DFT results

* Na5UO2(HSO4)(SO4)3·H2O in No. 2: r2SCAN shifted to the HSE06 gap RI (long-wavelength limit) 1.59, optical permittivity ε_opt 2.53, index of refraction at 589 nm 1.61, zero-frequency electronic birefringence Δn(0) 0.034, Δn at 589 nm 0.032, constringence 41
* CaB2TeO6 in R-3: r2SCAN shifted to the HSE06 gap RI (long-wavelength limit) 2.02, optical permittivity ε_opt 4.07, index of refraction at 589 nm 2.09, zero-frequency electronic birefringence Δn(0) 0.125, Δn at 589 nm 0.152, constringence 20
* TlBa2YO5 in No. 36: r2SCAN shifted to the HSE06 gap RI (long-wavelength limit) 2.07, optical permittivity ε_opt 4.31, index of refraction at 589 nm 2.17, zero-frequency electronic birefringence Δn(0) 0.042, Δn at 589 nm 0.061, photon energy at which the direct absorption coefficient reaches 1 μm⁻¹ 2.69 eV
* Mg2(PO4)(OH) in Pnma: r2SCAN shifted to the HSE06 gap RI (long-wavelength limit) 1.57, optical permittivity ε_opt 2.46, index of refraction at 589 nm 1.58, zero-frequency electronic birefringence Δn(0) 0.015, Δn at 589 nm 0.015, constringence 85; vs lab value: Mg2(PO4)(OH) (holtedahlite, P31m): refractive index 1.599 (at 589 nm)
* LiP7 in I41/acd: r2SCAN shifted to the HSE06 gap RI (long-wavelength limit) 2.88, optical permittivity ε_opt 8.30, index of refraction at 589 nm 3.24, zero-frequency electronic birefringence Δn(0) 0.284, Δn at 589 nm 0.454, photon energy at which the direct absorption coefficient reaches 1 μm⁻¹ 2.49 eV
* cadmium oxide in No. 194: r2SCAN shifted to the HSE06 gap RI (long-wavelength limit) 2.22, optical permittivity ε_opt 4.95, index of refraction at 589 nm 2.27, zero-frequency electronic birefringence Δn(0) 0.032, Δn at 589 nm 0.263, photon energy at which the direct absorption coefficient reaches 1 μm⁻¹ 1.39 eV; vs lab value: CdO (Fm-3m): refractive index 2.49 (at 670.8 nm, 298 K); CdO (cubic, Fm-3m): electronic permittivity 5.3
* K2PbBeBr6 in No. 146: r2SCAN+rVV10 shifted to the HSE06 gap RI (long-wavelength limit) 1.78, optical permittivity ε_opt 3.16, index of refraction at 589 nm 1.83, zero-frequency electronic birefringence Δn(0) 0.062, Δn at 589 nm 0.068, constringence 23
* lithium gadolinium tetraphosphate in No. 15: r2SCAN shifted to the HSE06 gap RI (long-wavelength limit) 1.57, optical permittivity ε_opt 2.46, index of refraction at 589 nm 1.58, zero-frequency electronic birefringence Δn(0) 0.025, Δn at 589 nm 0.026, constringence 100